Cs6Ag2Br3Cl in C2/m
functional: r2SCAN+rVV10 shifted to the HSE06 gap
calculated onset above band gap: 0.23 eV
onset of direct absorption at 10 per μm: 2.64 eV
direct absorption at 589 nm: 0.00 per μm
efficiency of an ideal solar cell 0.5 μm thick by direct absorption: 9.5 %

Mg2TiRh4Sn in P4/mmm
functional: r²SCAN
colour CIELAB (L*): 78
colour CIELAB (a*): -2
colour CIELAB (b*): 2
colour CIELAB (C*): 3

CuTa2Te4 in Pm
functional: r²SCAN
colour CIELAB (L*): 65
colour CIELAB (a*): -1
colour CIELAB (b*): -3
colour CIELAB (C*): 3

Ti₃CrAl₂ in Cmmm
functional: r²SCAN
colour CIELAB (L*): 81
colour CIELAB (a*): -1
colour CIELAB (b*): 2
colour CIELAB (C*): 2

C₁₈H₂₈FeN₁₄O₂Se₂ in P1̄
functional: HSE
calculated band gap: 4.01 eV

Mg2Zn3Al in Fmmm
functional: r²SCAN
energy of formation: -0.05 eV per atom

V3Mn4Fe in P4/mmm
functional: r²SCAN
bulk modulus: 92 GPa

Y₂ZnGa₃ in Fmmm
functional: r²SCAN
unscreened plasma energy of free electrons: 4.23 eV
least unscreened plasma energy over polarisations: 3.95 eV
lowest plasmon: 14.31 eV
sunlight absorbed by an opaque piece: 45 %
daylight through a 10 nm film: 31 %
width of hyperbolic range: 0.00 eV